Calculated properties

According to PBE, Sc3InN4 (space group P-43m) (+1% biaxial strain in the (111) plane, other dimensions held) (remark: doubtful) has a direction-averaged hole mass mh (harmonic mean) of 3.637 m_e. According to PBE, ScFeBi2O6 (space group R3, #146) has a total magnetic moment per atom of 0.50 μB/atom.